Simulation summary

Calculations on InGaNSb (Cm, no. 8) with DFT-PBEsol yield a formation energy from the elements of 0.35 eV per atom.

Calculations on a 2D sheet of SnSeTe with DFT-PBE yield a formation energy from the elements of 0.02 eV per atom.